DFT-PBEsol predicts that MgTiCdGa (space group Pmmm) (-0.5% biaxial strain in the (010) plane) has a reflectance at 589 nm of 48.15 %, a refractive index at 589 nm of 3.191, an extinction coefficient at 589 nm of 2.655, a refractive index at 193 nm of 0.600 and an extinction coefficient at 193 nm of 2.445. DFT-r2SCAN gives Ir7Hg (space group Fm-3m) (-1.5% biaxial strain in the (111) plane, other dimensions held) a reflectance at 589 nm of 75.74 %, a refractive index at 589 nm of 2.449, an extinction coefficient at 589 nm of 5.337, a refractive index at 193 nm of 1.162 and an extinction coefficient at 193 nm of 1.873. DFT-r2SCAN predicts that W2Mn3Co (space group R-3m, rhombohedral) (keeping the Nb2Mn3Co lattice) has a reflectance at 589 nm of 62.21 %, a refractive index at 589 nm of 3.202, an extinction coefficient at 589 nm of 4.029, a refractive index at 193 nm of 0.989 and an extinction coefficient at 193 nm of 2.559. DFT-r2SCAN gives InAl3N2P2 (space group Cmm2, orthorhombic) a reflectance at 589 nm of 23.33 %, a refractive index at 589 nm of 2.841, an extinction coefficient at 589 nm of 0.263, a refractive index at 193 nm of 2.372 and an extinction coefficient at 193 nm of 2.183. DFT-r2SCAN gives Sn3Te (space group P4/mmm, tetragonal) a reflectance at 589 nm of 78.90 %, a refractive index at 589 nm of 2.566, an extinction coefficient at 589 nm of 5.994, a refractive index at 193 nm of 1.100 and an extinction coefficient at 193 nm of 2.028. HSE06+BSE gives magnesium metasilicate post-perovskite (space group Cmcm, orthorhombic) (at a pressure of 1.5 GPa) a reflectance at 589 nm of 8.728 % and a refractive index at 589 nm of 1.839. In the lab, MgSiO3 (phase not stated) at ambient pressure shows a refractive index of 1.65 (at 589 nm). TASK gives Ga4PBi3 (space group P-43m, cubic) a reflectance at 589 nm of 36.44 %, a refractive index at 589 nm of 3.259, an extinction coefficient at 589 nm of 1.540, a refractive index at 193 nm of 1.175 and an extinction coefficient at 193 nm of 2.290. WC predicts that Sr4GeSeBr2 (space group P2/m, monoclinic) has a reflectance at 589 nm of 28.13 %, a refractive index at 589 nm of 2.697, an extinction coefficient at 589 nm of 1.159, a refractive index at 193 nm of 1.934 and an extinction coefficient at 193 nm of 1.328. TASK predicts that Pd3Au3In2 (space group Pmmm, orthorhombic) (-0.5% [001] uniaxial strain) has a reflectance at 589 nm of 60.06 %, a refractive index at 589 nm of 2.489, an extinction coefficient at 589 nm of 3.572, a refractive index at 193 nm of 1.442 and an extinction coefficient at 193 nm of 1.725. DFT-PBEsol gives zinc peroxide (space group Pa-3, cubic) ([110] axis strained by +3%, remaining dimensions unchanged) a reflectance at 589 nm of 14.27 %, a refractive index at 589 nm of 2.214, an extinction coefficient at 589 nm of 0.001, a refractive index at 193 nm of 2.176 and an extinction coefficient at 193 nm of 0.548. DFT-PBEsol gives AgCoS2 (space group P63/mmc, hexagonal) (keeping the AgMnS2 lattice) a reflectance at 589 nm of 43.94 %, a refractive index at 589 nm of 3.538, an extinction coefficient at 589 nm of 2.157, a refractive index at 193 nm of 1.459 and an extinction coefficient at 193 nm of 1.427. DFT-PBEsol gives In3B3PSb5 (space group Pmm2, orthorhombic) a reflectance at 589 nm of 72.75 %, a refractive index at 589 nm of 3.167, an extinction coefficient at 589 nm of 5.396 and an extinction coefficient at 193 nm of 2.325. DFT-PBEsol gives In6AsSb5 (space group Pmmm, orthorhombic) a reflectance at 589 nm of 79.87 %, a refractive index at 589 nm of 2.628, an extinction coefficient at 589 nm of 6.249, a refractive index at 193 nm of 0.299 and an extinction coefficient at 193 nm of 2.227. DFT-r2SCAN gives Ba3GeO4 (space group P4/mmm, tetragonal) a reflectance at 589 nm of 19.21 %, a refractive index at 589 nm of 2.546, an extinction coefficient at 589 nm of 0.177, a refractive index at 193 nm of 1.526 and an extinction coefficient at 193 nm of 1.111. DFT-r2SCAN predicts that Cr3Si-type Nb3Si (under biaxial strain of -2.4% in the (111) plane) has a reflectance at 589 nm of 56.80 %, a refractive index at 589 nm of 3.735, an extinction coefficient at 589 nm of 3.487, a refractive index at 193 nm of 1.875 and an extinction coefficient at 193 nm of 2.387. DFT-r2SCAN gives Ca2HfNbSe6 (space group P4/mmm) (on the lattice of Sr2HfNbSe6) a reflectance at 589 nm of 44.37 %, a refractive index at 589 nm of 2.652, an extinction coefficient at 589 nm of 2.394, a refractive index at 193 nm of 1.897 and an extinction coefficient at 193 nm of 1.351.